Computed values

PET-OMat-S (machine-learned potential) gives Al$_4$Co$_5$Cr (P4/mmm) an elastic constant C44 of 139.9 GPa, a Poisson's ratio (Hill average) of 0.258, a longitudinal speed of sound in a polycrystal of 7.039 km/s, a transverse speed of sound in a polycrystal of 4.020 km/s and an elastic Debye temperature of 587.5 K.
LDA predicts that a (10$\bar{1}$0)-oriented RhMg$_2$Si surface (P6$_3$/mmc) (7.2 Å thick film) (remark: doubtful: it includes the strain energy of another functional's geometry) has a surface energy of 1.84 J/m².
HSE06 gives a (110)-oriented AlRuCrHf surface (F$\bar{4}$3m) (19.8 Å thick film) (remark: doubtful) a computed band gap of 0.00 eV.
r2SCAN+rVV10 gives a $\mathrm{Mn_{Ni}}$ center (4-fold site) in Ni$_3$RuY$_2$Si$_4$ (P$\bar{4}$m2) (on 1 of 12 sublattice sites) a density of states within about 0.4 eV of the Fermi level of 0.384 states/eV per atom, a spin polarisation near the Fermi level of -4.72 %, a net spin moment of the cell of 2.577 μB and a largest spin moment on one atom of 3.004 μB.
HSE06 predicts that a (110)-oriented Ru$_2$VNb surface (P4/mmm) (6.2 Å thick film) has a density of states within about 0.2 eV of the Fermi level of 0.579 states/eV per atom.
MACE-MPA-0+D3(BJ) (machine-learned potential) gives a neutral $\mathrm{Se_{i}}$ center in Zn$_6$S$_4$SeTe (Cm) (36 atoms per supercell, pure elements as reference) a formation energy of 2.12 eV.
AM05 gives Sr$_4$O$_3$ (P$\bar{4}$3m) a shear modulus (Hill average) of 12.89 GPa, a Young's modulus (Hill average) of 35.45 GPa, an elastic constant C11 of 53.82 GPa, an elastic constant C12 of 44.15 GPa, an elastic constant C44 of 24.23 GPa and a Poisson's ratio (Hill average) of 0.375.
HSE06 gives ZrTi5C6 (C2/m) (remark: doubtful: it includes the strain energy of another functional's geometry) a formation energy of -0.98 eV per atom.
PBEsol gives Ga$_3$AlMn$_{16}$Ti$_4$ (P$\bar{4}$3m) a formation energy of -0.23 eV per atom.
SevenNet-0 (machine-learned potential) predicts that Ni$_2$Co$_2$Pd$_2$Si$_2$Ge (Pm) has a formation energy of -0.51 eV per atom.
MACE-MPA-0 (machine-learned potential) gives Ba substituting for Sr (next to 1 Au and 2 Pd) in Sr8Pd5Au (I-4) (1 in 16) a substitution energy of 0.14 eV.
PBEsol gives a $\mathrm{Y_{Sc}}$ center (10-fold site) in Zn$_4$RuSc$_2$ (P4/nmm) (on 1 of 8 sublattice sites) a substitution energy of 0.81 eV.
HSE06 gives a neutral $\mathrm{Vac_{Nb}}$ center in W$_6$NbTa (P4/mmm) (calculated in a cell of 32 atoms) a density of states within about 0.4 eV of the Fermi level of 0.429 states/eV per atom.
optB86b-vdW predicts that a neutral Pb-on-Se antisite (site 4 of 4) in MgPb2Se3 (P-3m1) (48-atom cell) (remark: doubtful: the moment doesn't fit the electron count, so bands are partly filled on this k-mesh) has a net spin moment of the cell of 1.747 μB and a largest spin moment on one atom of 0.364 μB.
HSE06 predicts that SnCs$_2$Cl$_4$Br$_2$ (I4/mmm) has a lattice constant a of 7.727 Å, a lattice constant c of 10.65 Å, a density of 3.583 g/cm³, a mean distance to the nearest neighbour of 2.792 Å and a shortest distance between two atoms of 2.455 Å.
HISS predicts that a (10$\bar{1}$0)-oriented Ga$_3$As$_2$Sb surface (P31m) (6.2 Å thick film) has a computed smallest direct gap of 1.912 eV.
PBEsol+DMFT predicts that a $\mathrm{Cl_{O}}$ center (next to 1 Ge and 2 Ti) in TiGeO$_4$ (Pmmm) (on 1 of 24 sublattice sites) has a largest lasting moment of a d shell in the paramagnet of 0.600 μB and a largest instantaneous moment of a d shell of 1.298 μB.
HSE06 gives Sb$_2$NiCS$_2$ (Cm) a computed band gap of 0.00 eV.
WC predicts that a $\mathrm{S_{Br}}$ center in KHBr$_2$ (I4/mcm) (on 1 of 16 sublattice sites) has a net spin moment of the cell of 1 μB and a largest spin moment on one atom of 0.638 μB.
r2SCAN gives a $\mathrm{Ge_{Bi}}$ center (3-fold site) in BiLuO$_3$ (Cc) (on 1 of 8 sublattice sites) (remark: doubtful: it includes the strain energy of another functional's geometry) a substitution energy of 0.85 eV.
PBEsol predicts that a $\mathrm{Si_{Zn}}$ center in hexagonal ZnSe (on 1 of 18 sublattice sites) has a computed gap between filled and empty levels of 0.446 eV.
r2SCAN-L gives a $\mathrm{Se_{B}}$ center in wurtzite BN (on 1 of 24 sublattice sites) (remark: doubtful: it includes the strain energy of another functional's geometry) a substitution energy of 14.30 eV.
PET-OMAD-S (machine-learned potential) gives Ti3GaN (P4/mbm) a formation energy of -1.11 eV per atom.
PBEsol predicts that Na$_3$KO$_2$ (Imma) has a volume of 18.5 Å³ per atom.
LDA gives Ir$_4$Re (I4/m) a density of states within about 0.4 eV of the Fermi level of 0.875 states/eV per atom.
rSCAN predicts that ZrSnS4 (Imma) (remark: doubtful: it includes the strain energy of another functional's geometry) has a formation energy of -1.09 eV per atom.
r2SCAN+D3(BJ) predicts that a two-dimensional crystal of Sb$_2$S$_3$ (P2$_1$/c) (thickness of 2 layers) has a cleavage energy of 0.39 J/m².
HISS predicts that a $\mathrm{Cu_{Zr}}$ center (6-fold site) in hexagonal ZrO (on 1 of 18 sublattice sites) has a density of states within about 0.4 eV of the Fermi level of 0.183 states/eV per atom.
PET-MAD-S 1.6 (machine-learned potential) predicts that a neutral Pt vacancy in La2Ir2Pt2P3 (I-4m2) (36-atom cell, from the pure elements) has a formation energy of 1.51 eV.
PET-OMat-S (machine-learned potential) predicts that In$_4$Ag$_2$RhBa (R$\bar{3}$m) has a formation energy of -0.26 eV per atom.
r2SCAN gives a neutral $\mathrm{B_{i}}$ center in RuMoHf$_2$ (P4/mmm) (calculated in a cell of 32 atoms) a density of states within about 0.4 eV of the Fermi level of 0.715 states/eV per atom.
r2SCAN predicts that a (001) slab of MgCaF$_4$ (~8 Å thick, indexed on the ordered crystal's axes, outermost F replaced by Cl) has an electron affinity of 1.87 eV.